Compound  Symmetry  System  Theory  Result
HfTiNbSn  P4mm  (001) in-plane biaxial strain of +1.6%, no out-of-plane cell relaxation  r²SCAN  mean nearest-neighbor separation 2.939 Å; smallest first-neighbour distance of tin 2.981 Å; longest Sn bond length in the first coordination shell 3.571 Å
cubic perovskite CsPbCl3  -  (001) in-plane biaxial strain of +1%, no out-of-plane cell relaxation  r²SCAN  mean nearest-neighbor separation 3.084 Å; smallest first-neighbour distance of chlorine 2.833 Å; longest Cl bond length in the first coordination shell 2.862 Å
MnAs2O6  P-31m  at the lattice parameters of MnSb2O6  r²SCAN  mean nearest-neighbor separation 1.971 Å; average distance from the As site to its 6 nearest neighbors 1.923 Å
HfZr4N5  I4/mmm  +2.4% biaxial strain in the (001) plane, other dimensions held  r²SCAN  mean nearest-neighbor separation 2.278 Å; smallest first-neighbour distance of nitrogen 2.244 Å; longest N bond length in the first coordination shell 2.339 Å
ScP  Fm-3m  at the lattice parameters of GaP  r²SCAN  mean nearest-neighbor separation 2.557 Å; average distance from the Sc site to its 6 nearest neighbors 2.557 Å
Ta4W5  C2/m  on the lattice of V4W5  r²SCAN  mean nearest-neighbor separation 2.648 Å; average distance from the Ta site to its 8 nearest neighbors 2.686 Å
Sn3V3C4Ge2  Pmm2  at the lattice parameters of Sn3Si3C4Ge2  r²SCAN  mean nearest-neighbor separation 2.170 Å; avg. 1NN shell distance (V site) 1.935 Å
Ag2ZnSiO4  Pc  (001) in-plane biaxial strain of +1.6%, no out-of-plane cell relaxation  r²SCAN  mean nearest-neighbor separation 1.862 Å; smallest first-neighbour distance of silicon 1.641 Å; longest Si bond length in the first coordination shell 1.651 Å